First-principles data

We ran GAM on MgCd₂ZnTe₄ in P4̄2m, tetragonal and found that its elastic Debye temperature θ_D is 175.1 K. We ran r2SCAN+SOC on TiNb₂ in Cmcm, orthorhombic (+1% isotropic strain within the (100) plane) and found that its density of electronic states g(E) within roughly 0.2 eV on either side of the Fermi level is 1.433 states/eV per atom. We ran PBEsol on In4AlN3As2 in Cm and found that its E_form is -0.12 eV per atom. When ScHf₂Fe₉ in R3̄m, rhombohedral (uniaxial ε_[0001] = -4.5%, ε_⊥ = 0) is calculated with vdW-DF2, the density of electronic states g(E) within roughly 0.4 eV on either side of the Fermi level is 1.174 states/eV per atom, the spin polarization near E_F is -10.19 % and the max. atomic spin moment m_s is 1.561 μB. We ran PET-OMat-S (machine-learned potential) on ordered W₀.₅Mo₀.₅N in P6̄m2, hexagonal (lattice parameters set to NbMoN₂ values) and found that its G_VRH is 109.0 GPa, its E_VRH is 291.3 GPa, its elastic constant C44 is 69.83 GPa, its VRH Poisson's ratio is 0.336, its longitudinal wave velocity of the polycrystalline aggregate is 6.062 km/s and its aggregate shear-wave velocity V_S is 3.011 km/s. When Mn₃Al₂B₂ in Cmmm, orthorhombic (moments aligned ferromagnetically) is calculated with HSE06, the magnetic moment is 0.60 Bohr magnetons per atom. We ran r2SCAN on Pb2CdSnS4 in P4mm and found that its E_form is -0.59 eV per atom. We ran rVV10 on C₃Se₈ in P1̄, triclinic and found that its lowest optical phonon frequency at Γ (imaginary shown as negative) is 24.38 cm^-1. When PdPt₄ in C2/m, monoclinic (external pressure of 8 GPa) is calculated with EAM (force field), the average volume per atom is 14.5 Å³ per atom. When Sr₂Pt₃AuGa₄ in P4̄m2, tetragonal (+2% isotropic strain within the (001) plane) is calculated with r2SCAN, the computed energy band gap is 0.00 eV. We ran r2SCAN on InGa2Sc3N6 in Amm2 (-1% biaxial strain in the (001) plane) and found that its effective mass of electrons is 0.14 m₀. We ran r2SCAN on Ag₃CuIn₄Te₈ in P4̄, tetragonal and found that its harmonic average of the effective mass of holes over crystal directions is 0.162 m₀.